First-principles data

hexagonal gallium mononitride, N-site P (PN), charge +1, spin 1/2, about C1 symmetry, nucleus: Ga with 3 N at 1.91 to 1.93 Å and 1 P at 2.25 Å, 2.25 Å from the atom with the most spin by PBEsol on HSE06 geometries (remark: the isotropic part lacks core polarization) => A<sub>iso</sub>(⁶⁹Ga) -30.1 MHz, axial hyperfine coupling constant b of ⁶⁹Ga (with A∥ = a + 2b) 7.14 MHz
a 3-atom W cluster on a free monolayer of MoS2, with one top S in 16 missing, lowest form found, unreacted with the surface by DFT (PBEsol) (remark: the same calculation in r2SCAN+rVV10 missed its lab check; rests on an intact structure that is metastable against reacting with the surface; the flat form isn't level) => E/atom above the bulk metal 3.15 eV, per-atom atomisation energy of the adsorbed cluster into gas-phase atoms, leaving the clean slab 6.00 eV
Rh [Fm-3m], solute Ni on the (111) surface, unreconstructed, with the B step (close-packed, with a triangular microfacet), on the vicinal (332) surface with terraces 12.3 Å wide, one Ni per 8.0 Å of step, with Ni in place of a step-edge Rh atom by DFT (PBEsol) (remark: converged only to about 0.04 eV) => work function minus that of the bare surface 0.10 eV
one Al interstitial in phosphorus-doped silica glass with one P per eight Si, charge state q = 0, lowest-energy site per supercell, averaged over supercells by DD-PBE0 on r²SCAN geometries (remark: not checked against measurements; the glass is a bond-switching model; charge or spin leaves the guest in some cells) => E<sub>sol</sub> vs. isolated Al atom -4.76 eV
reaction C6H6* → cyclo[CCHCHCHCHCH]* + H* on Si-terminated C54-TiSi2(111) precovered with 18.4 Si per nm², periodic surface cell of 1.36 square nanometres by optB88-vdW//rev-vdW-DF2 (remark: the same calculation in rev-vdW-DF2 missed its lab check on clean surfaces' barriers; the surface itself rearranges; the layer rearranges into a lower form than its reference; the layer is metastable; only an estimate, as no saddle converged; it binds differently on the clean surface) => change in apparent activation energy relative to the clean surface, both measured from the gas phase -0.79 eV
AlN(0001) with its topmost Al atoms 75% NH<sub>2</sub>-capped and 25% NH<sub>3</sub>-capped, following MoOCl<sub>4</sub> chemisorption via N-H* + MoOCl<sub>4</sub> → N-MoOCl<sub>3</sub>* + HCl, reaction MoOCl3* + H2 → MoHOCl2* + HCl, 1.00 nm² periodic slab model by r²SCAN+rVV10 (remark: the polar slab has an unscreened field; the precursor's own reaction is doubtful; the reference surface relaxed to a lower form) => interatomic distance across the newly formed Mo–H bond in the relaxed product 1.74 Å
the Σ5 (310)[001] symmetric tilt grain boundary in fcc Ir by RPBE (remark: the same calculation in r2SCAN missed its lab check) => GB energy 1.519 J/m2
F-43m SiGe host with bismuth incorporated at 0.926% of the germanium lattice positions (2.2×10²⁰ cm⁻³), ordered alloy, periodically repeated neutral dopants, lattice constants fixed at the undoped r2SCAN values, no SOC by DFT (r2SCAN) (remark: not checked against measurements) => ΔE<sub>VBM</sub> (doped minus undoped, host cores aligned) -0.010 eV, retained spectral weight at the valence band maximum (VBM) 100 %, projection of the VBM state onto Bi 0.6 %, CBM shift upon doping, with host-core alignment -0.030 eV, band-unfolding weight of the CBM state 97 %, atom-projected weight of Bi at the conduction band edge E<sub>C</sub> 2.1 %
single Mg atom on suspended single-layer 1T-HfSe<sub>2</sub> with one V_Se in the top face by r²SCAN+rVV10 (remark: not checked against measurements; may not be converged) => through-layer migration barrier for an atom landing on the upper face, relative to its landing site 2.69 eV, energy barrier for penetration through the sheet from below, measured from the landing site 1.81 eV
wurtzite ZnO [P63mc], Si on Zn's site next to a vacancy of Zn, charge +2, spin 1, about Cs symmetry, nucleus: Zn with 4 O at 1.94 to 2.00 Å, 2.0 Å from the atom with the most spin, mean of 2 alike, the lower in isotropic coupling's size of 2 such by PBEsol on HSE06 geometries => zinc-67 nuclear quadrupole coupling constant (NQCC) 10.6 MHz, local spin population from Voronoi analysis 0.018 electrons
elementary step *Ti(NH<sub>2</sub>)Br → *Ti(HBr)(NH) on the N/Ti-terminated (100) surface of TiN by optB88-vdW//rev-vdW-DF2 (remark: the same calculation in rev-vdW-DF2 missed its lab check) => barrier height from the adsorbed reactant to the transition state 3.22 eV
bare Cu(111) slab, C atom (bonded to 2 H and 2 C; one of 2 alike) of intact adsorbed BuNH2, θ = 1.14 nm⁻² by RPBE ΔSCF on r²SCAN+rVV10 geometries (remark: its lab check passed, but had no case like this; the hole is probably overscreened in this small cell) => C 1s BE (vs. E<sub>F</sub>, one-point calibration to experiment) 285.16 eV
interstitial hydrogen near the Si<sub>3</sub>N<sub>4</sub>/Si(001) heterointerface, depth 0.3 Å in Si (interface 2), bonded to 1 N in charge state +1 and to 1 Si in charge state -1 by hybrid DFT (HSE06) (remark: one site in one model; a metastable level; the H stays a proton, with its electrons on the stack's own atoms; this method missed its lab check; includes rebonding) => energy level above the valence band of silicon for a vertical change of charge state from 0 to +1 0.26 eV, Franck-Condon shift in the final state of the 0 → +1 charge transition 0.59 eV, mass-weighted displacement ΔQ between charge states +1 and 0 5.6 amu^½ Å
bcc Mo Σ9 (114)[1-10] symmetrical tilt grain boundary containing F, interstitially segregated, 4.75 solute atoms per square nanometre by DFT (r2SCAN) => minimum F-Mo internuclear distance 2.14 Å, q<sub>Bader</sub>(F solute) -0.81 e, expansion normal to the boundary relative to the clean boundary 0.25 Å
silanol-terminated SiO<sub>2</sub> (α-cristobalite, (101) face) with 4.9 single ≡Si–OH sites per nm², Sn atom (in C6H20HfN3O3Sn; bonded to 3 O and N, and to 2 O of the surface) of the adsorbed product of the step Sn-O-H* + Hf(NMe2)4 → Sn-O-Hf(NMe2)3* + HNMe2 (earlier: SnCl4 binds at O-H and loses Cl as HCl, then H2O replaces the grafted group's Cl with OH, releasing HCl (three times)), θ = 0.61 nm⁻² by PBEsol ΔSCF on r²SCAN+rVV10 geometries (remark: not checked against measurements; the product may have lower forms; less sure, as electrons probably drifted into a level that the hole pulls down) => ΔE<sub>B</sub>(Sn 3d5/2) relative to Sn bound to 4 Cl in SnCl<sub>4</sub>(g) -2.15 eV
near-interfacial V_O in an amorphous HfO<sub>2</sub>/InGaZnO<sub>4</sub> bilayer, both layers amorphous, 6.3 Å into the amorphous InGaZnO4 from interface 1, total charge +2, reaction: H in the O vacancy + H on a nearby anion → the vacancy + H2 by HISS (remark: one path at one site in one model; the end was held apart, and is no minimum; the H2 is bound to the site; not checked against measurements) => reaction energy (negative = exothermic) 1.59 eV
unsupported (100) nanosheet comprising 8 cationic layers of orthorhombic Pca21-ZrO<sub>2</sub>, without surface passivation, polar axis along [001] by r²SCAN+rVV10 (remark: not checked against measurements) => average bond distance in metal layer 1 counting inward from the surface (mean of top and bottom) 2.057 Å, average bond distance in metal layer 2 counting inward from the surface (mean of top and bottom) 2.122 Å, average bond distance in metal layer 3 counting inward from the surface (mean of top and bottom) 2.138 Å, average bond distance in metal layer 4 counting inward from the surface (mean of top and bottom) 2.143 Å
reaction C2H6* → 2 CH3* on Al-terminated γ-TiAl(110) by rev-vdW-DF2 => TS bond distance of the cleaving C–C bond 2.25 Å, ν<sub>imag</sub> of the transition state (magnitude, slab frozen) 604 cm^-1, net charge on the adsorbate at the saddle point (Bader partitioning) -0.50 e, zero-point energy contribution to the forward activation barrier -0.14 eV
amorphous MoO<sub>3</sub> with 4.1 OH/nm² (model of the native oxide on Mo), reaction C3H9OSi* + H2O → C3H10OSi + OH* at a full inhibitor layer of (dimethylamino)trimethylsilane (bound by SiMe3(NMe2) + H* → SiC3H9* + C2H7N; 2.7 per nm²), 1.46 nm² periodic slab model by r²SCAN+rVV10 (remark: one patch of a glass that a learned potential made) => zero-point energy of the transition state less that of the separated reactants 0.02 eV
cobalt metal [Fm-3m] by DFT (PBEsol) (remark: not checked against measurements) => bulk ballistic G/A along [10-1] (T = 300 K) 1.66 ×10¹⁵ S/m²
Hf<sub>5</sub>Pd<sub>9</sub>P<sub>7</sub> [Amm2], structure optimized with r2SCAN, axes chosen so that b > c > a by hybrid DFT (HSE06) => Sharvin conductance per unit area through the (111) plane 0.176 ×10¹⁵ S/m²
an O vacancy near the interface of amorphous Al2O3 on amorphous In3GaZn2O8, 6.6 Å into the amorphous In3GaZn2O8 from interface 2, total charge 0, reaction: the O vacancy + H2 → 2 H on its cations by RPBE (remark: one path at one site in one model; the H2 is bound to the site; an end point may not be fully relaxed; more than one step, with one saddle converged; not checked against measurements) => reverse barrier 0.79 eV
Ga2Al≡N• dangling-bond center near the Al<sub>2</sub>O<sub>3</sub>/Al<sub>0.25</sub>Ga<sub>0.75</sub>N(0001) interface, 1.1 Å into the Al0.25Ga0.75N from interface 2, the N face, (000-1), of Al0.25Ga0.75N against Al2O3, total charge +1, reaction: among the atoms of N-H + H on an anion, a step that breaks N-H and O-H and forms N-H and O-H by DFT (r2SCAN) (remark: one path at one site in one model; not checked against measurements) => initial state (IS) energy with the zero set at the noninteracting neutral dangling bond, gas-phase H<sub>2</sub> and Al<sub>0.25</sub>Ga<sub>0.75</sub>N valence-band-edge hole -3.01 eV, FS energy vs. bare neutral DB, H<sub>2</sub>(g) and a hole at the Al<sub>0.25</sub>Ga<sub>0.75</sub>N VB edge -3.01 eV
a-InGaZnO<sub>4</sub> with OH coverage of 6.9 nm⁻², surface O atom (bonded to H and Ga, and to Ta of the adsorbate; 0.3 Å below the adsorbate-free surface's top heavy atom) beside the adsorbed product of the step O-TaCl4* + H2O → O-TaCl3(OH)* + HCl (earlier: TaCl5 binds at O-H and loses Cl as HCl), θ = 0.86 nm⁻² by r²SCAN+rVV10 (remark: one small patch, and a learned potential made the glass; the surface is metastable, as it has a lower form; the product may have lower forms) => length of the O–H bond 0.97 Å, length of the O–Ga bond 1.89 Å, O–Ta(ads) bond length 2.18 Å